Computed values

| compound | space group | case | method | remark | formation energy (E_F = E_g/2) [eV] |
|---|---|---|---|---|---|
| orthorhombic HfO3Sr | No. 62 | point defect N_O, position 8d, fractional coordinates 0.22, 0.54, 0.72, growth limit with the lowest E_form for this defect | r2SCAN with HSE06 band edges | further charges may be stable | 1.30 |
| monoclinic Ba2LaO6Ta | No. 12 | point defect La_Ba, at the allowed chemical potentials that minimize its formation energy | r2SCAN with HSE06 band edges | further charges may be stable | -0.79 |
| Ba2CaTeO6 | Fm-3m | K on Ba's site, in the growth that favours it most | r2SCAN with HSE06 band edges | further charges may be stable | -0.75 |
| monoclinic NOS2Y3 | No. 12 | point defect O_S, 4i site at (0.22, 0, 0.15), under the growth conditions most favorable for the defect | r2SCAN with HSE06 band edges | - | 1.36 |
| smithsonite (CO3Zn) | No. 167 | point defect Cu_Zn, at the allowed chemical potentials that minimize its formation energy | r2SCAN with HSE06 band edges | - | 0.20 |
| Pb2ZrTiO6 | R3m | interstitial W, in the growth that favours it most | r2SCAN with HSE06 band edges | further charges may be stable | 4.14 |
| high-pressure clinoenstatite (MgO3Si) | No. 15 | point defect N_O, at (0.15, 0.44, 0.58), Wyckoff 8f, defect E_form minimized over allowed chemical potentials | r2SCAN with HSE06 band edges | further charges may be stable | 1.47 |
| monoclinic BiO4Y | No. 13 | point defect W_Bi, chemical potentials set by the host's decomposition products | r2SCAN with HSE06 band edges | further charges may be stable | -0.64 |
| Ba2OSe | Pmn21 | La on Ba's site, site 2a at 0 0.07 0, in the growth that favours it most | r2SCAN+rVV10 with HSE06 band edges | further charges may be stable | -0.60 |
| reidite (ZrSiO4) | I41/a | Nb on Zr's site, in the growth that favours it most | r2SCAN with HSE06 band edges | - | 0.20 |
| ilmenite MgO3Sn | - | point defect Gd_Mg, at the allowed chemical potentials that minimize its formation energy | r2SCAN with HSE06 band edges | further charges may be stable | 0.09 |
| orthorhombic GeO4Ti | No. 65 | vanadium incorporated on the Ti sublattice, at the allowed chemical potentials that minimize its formation energy | r2SCAN with HSE06 band edges | - | -0.33 |
| tetragonal Ag2BGaO4 | No. 82 | point defect Mg_Ga, chemical potentials set by the host's decomposition products | r2SCAN with HSE06 band edges | further charges may be stable | 0.62 |
| monoclinic La2MgO6Pt | No. 14 | point defect Ca_La, at the allowed chemical potentials that minimize its formation energy | r2SCAN with HSE06 band edges | further charges may be stable | -0.42 |
| monoclinic Ba2Hf3O8 | No. 12 | vanadium incorporated on the Hf sublattice, Wyckoff position 4h (0, 0.26, 0.5), at the chemical potential limit most favourable to the defect | r2SCAN with HSE06 band edges | - | 0.37 |
| rhombohedral AlB3Ba3O9 | No. 148 | point defect K_Ba, at the allowed chemical potentials that minimize its formation energy | r2SCAN with HSE06 band edges | further charges may be stable | -0.56 |